When La4InSnPb4 in P4/m is calculated with DFT-PBE, the electronic DOS in a window of about ±0.2 eV centered on the Fermi energy is 0.556 states/eV per atom.
We ran PET-OMat-S (machine-learned potential) on BaPSe3 in P2_1/c (+1.6% uniaxial strain along [001], other dimensions held) and found that its strain energy is 1.124 meV atom⁻¹ and its σ (uniaxial, tension positive) is 0.724 GPa.
We ran revPBE on Li3N in P6/mmm (-0.5% biaxial strain in the (0001) plane) and found that its calculated bandgap is 1.11 eV. Measurements on unstrained Li3N (P6/mmm) find a band gap of 2.2 eV (300 K).
When the barium cadmium nickel oxide BaCdNi4O8 in Imm2 is calculated with PBE+U, the volume per atom is 13.7 A^3/atom.
We ran PET-OMat-S (machine-learned potential) on MgZn2PSb in P4mm and found that its ΔEf is -0.08 eV/atom.
When LiKBr2 in P4/mmm is calculated with PET-MAD-S 1.6 (machine-learned potential), the volume per atom is 26.5 A^3/atom.
We ran PBE+D3(BJ) on HfSSe in P3m1 and found that its a-axis lattice constant is 3.656 Å, its unit-cell edge length c is 5.925 Å, its density is 7.010 g/cm3, its mean nearest-neighbour distance is 2.579 Å, its minimum distance from Se to its nearest neighbors is 2.668 Å and its distance from selenium to the furthest atom in its first coordination sphere is 2.668 Å.
When Hg6STe5 in Cm is calculated with DFT-PBE, the density is 7.369 g/cm3, the mean nearest-neighbour distance is 2.786 Å, the a-axis lattice constant is 17.14 Å, the unit-cell edge length b is 4.637 Å, the unit-cell edge length c is 11.04 Å and the lattice parameter β (conventional cell) is 105.8 deg.
When the Ta-Cu-Al compound TaCuAl2 in I4/mmm (on the lattice of TaTiAl2) is calculated with DFT-PBE, the lowest Γ-point phonon frequency excluding acoustic modes (imaginary reported as negative) is 27.49 cm^-1.
We ran LAK on the Ca-Mg-Sn compound CaMgSn2 in P4/mmm (on the lattice of CaZnSn2) and found that its electronic DOS in a window of about ±0.2 eV centered on the Fermi energy is 0.399 states/eV per atom.
When Sc3InN4 in Pmmm (+1.5% shear strain between [100] and [010]) is calculated with DFT-PBE, the lowest Γ-point phonon frequency excluding acoustic modes (imaginary reported as negative) is 119.8 cm^-1.
When the tungsten molybdenum rhenium sulfide WMo2ReS8 in P3m1 is calculated with PBE+D3(BJ), the ΔEf is -0.85 eV/atom.